First-principles data

compound  symmetry  theory  cell volume per atom [Å3/atom]
Zr-Ga-Co compound Zr8GaCo3  P422, No. 89  PBEsol  18.1
ordered W0.25Mo0.75  Fm-3m, No. 225  MACE-MPA-0 (machine-learned potential)  15.8
Nb-Fe-Ni compound NbFeNi2  I4/mmm, No. 139  PET-OMat-S (machine-learned potential)  12.7
W3Ta3Si2Ge  P-62m, No. 189  r2SCAN-L  15.7
L10 NiCo  -  PBEsol  10.4
magnesium cadmium zinc oxide MgCd2Zn3O6  P31m, No. 157  r2SCAN+D3(BJ)  13.0
niobium vanadium oxide NbVO4  Cmcm, No. 63  r2SCAN  12.9
Nb5WSn2  P-4m2  r2SCAN  18.2